Computed values

OFR2 gives Na2ZnO2 in I4/mmm an average electron effective mass of 0.49 m₀.
mBJ predicts that orthorhombic zinc metasilicate in Amm2 has an average electron effective mass of 0.49 m₀.
r2SCAN meta-GGA predicts that Ga2Al3P4As in Imm2 (remark: doubtful) has an average electron effective mass of 0.37 m₀.
DFT (PBEsol) gives tetragonal KRb4CuO2Se in P4/mmm an average electron effective mass of 0.50 m₀.
DFT (PBEsol) predicts that monoclinic KNaLi2Be4Sb4 in C2/m has an average electron effective mass of 0.52 m₀.
AK13 predicts that trigonal BaInBi in P3m1 has an average electron effective mass of 0.21 m₀.
BLYP gives tetragonal Pb4CdS5 in I4/m (remark: doubtful) an average electron effective mass of 0.27 m₀.
HSE06 hybrid DFT predicts that hexagonal BeZn2OTe2 in P63mc has an average electron effective mass of 0.16 m₀.